r²SCAN+U predicts that CuFe4Au3O8 (space group R-3m) (remark: the magnetic order is undecided) has a maximum local moment m_max of 3.98 μ_B, a magnetization of 0.60 T and a ferromagnetic stabilization energy relative to the lowest competing magnetic order of -9 meV per magnetic atom.
OFR2 gives Mn2OsGa (space group F-43m) a maximum local moment m_max of 2.90 μ_B, a magnetization of 0.23 T, a Fermi-level spin polarization magnitude of 96 % and a ferromagnetic stabilization energy relative to the lowest competing magnetic order of -92 meV per magnetic atom.
r²SCAN predicts that TiAl5 (space group P6322) has a maximum local moment m_max of 0.86 μ_B, a magnetization of 0.17 T, a Fermi-level spin polarization magnitude of 44 % and a ferromagnetic stabilization energy relative to the lowest competing magnetic order of 19 meV per magnetic atom.
r²SCAN+U gives Mn2RhO6 (space group P4_2/mnm) a maximum local moment m_max of 2.54 μ_B, a magnetization of 0.00 T and a ferromagnetic stabilization energy relative to the lowest competing magnetic order of -16 meV per magnetic atom.
In the lab, GdAlO3 (Pnma) shows an ordered moment of 6.1 μB (for Gd, below 0.83 of the Néel temperature, neutron diffraction). r²SCAN predicts that gadolinium orthoaluminate perovskite (space group Pnma) has a maximum local moment m_max of 6.86 μ_B, a magnetization of 0.00 T and a ferromagnetic stabilization energy relative to the lowest competing magnetic order of -2 meV per magnetic atom.
r²SCAN gives Li2CrTi9N12 (space group Cmmm) a maximum local moment m_max of 2.18 μ_B, a magnetization of 0.00 T, a Fermi-level spin polarization magnitude of 0.00 % and a ferromagnetic stabilization energy relative to the lowest competing magnetic order of -27 meV per magnetic atom.
r²SCAN predicts that CuPdO2 (space group Pmmm) has a maximum local moment m_max of 0.51 μ_B, a magnetization of 0.00 T, a Fermi-level spin polarization magnitude of 0.00 % and a ferromagnetic stabilization energy relative to the lowest competing magnetic order of -32 meV per magnetic atom.
r²SCAN predicts that V2W3Si3C (space group P6_3/mcm) has a maximum local moment m_max of 0.95 μ_B, a magnetization of 0.00 T, a Fermi-level spin polarization magnitude of 0.00 % and a ferromagnetic stabilization energy relative to the lowest competing magnetic order of -24 meV per magnetic atom.
r²SCAN predicts that Ni2MnS3 (space group P6_3/mmc) has a maximum local moment m_max of 4.18 μ_B, a magnetization of 0.00 T and a ferromagnetic stabilization energy relative to the lowest competing magnetic order of -279 meV per magnetic atom.
r²SCAN gives CaCuPt2O6 (space group Cmmm) a maximum local moment m_max of 0.57 μ_B, a magnetization of 0.00 T and a ferromagnetic stabilization energy relative to the lowest competing magnetic order of -8 meV per magnetic atom.
r²SCAN gives Mn2Al (space group I4/mmm) a maximum local moment m_max of 3.12 μ_B, a magnetization of 0.00 T, a Fermi-level spin polarization magnitude of 0.00 % and a ferromagnetic stabilization energy relative to the lowest competing magnetic order of -41 meV per magnetic atom.
r²SCAN predicts that AgMn4O8 (space group Cm) has a maximum local moment m_max of 3.08 μ_B, a magnetization of 0.09 T and a ferromagnetic stabilization energy relative to the lowest competing magnetic order of -20 meV per magnetic atom.